Calculated properties

optB88-vdW//rev-vdW-DF2 run on reaction MoCp2Cl2* → Mo(cyclo[CCHCHCHCH])CpCl2* + H* on Mo(110) precovered with 11.4 H per nm², 1.75 nm² cell (remark: the same calculation in rev-vdW-DF2 missed its lab check on clean surfaces' barriers; any barrier to entering the layer is left out) finished: transition-state level on the energy profile, with the gas-phase reactant as zero = -1.28 eV
RPBE//rev-vdW-DF2 run on dissociation of adsorbed HCOOH into adsorbed COOH and H on F-precovered Ru(0001) (11.8 F atoms per nm²), 1.02 nm² cell (remark: any barrier to entering the layer is left out) finished: transition-state level on the energy profile, with the gas-phase reactant as zero = 1.45 eV
r²SCAN+rVV10//rev-vdW-DF2 run on reaction Rh(C2H4)2(Cp)* → Rh(C2H4)(Cp)* + C2H4* on Rh(211) precovered with 7.9 NH per nm², 1.78 nm² cell (remark: the same calculation in rev-vdW-DF2 missed its lab check on clean surfaces' barriers; the layer rearranges into a higher form than its reference, and a lower one may exist; any barrier to entering the layer is left out; the slab's lower magnetic state isn't used) finished: transition-state level on the energy profile, with the gas-phase reactant as zero = -0.46 eV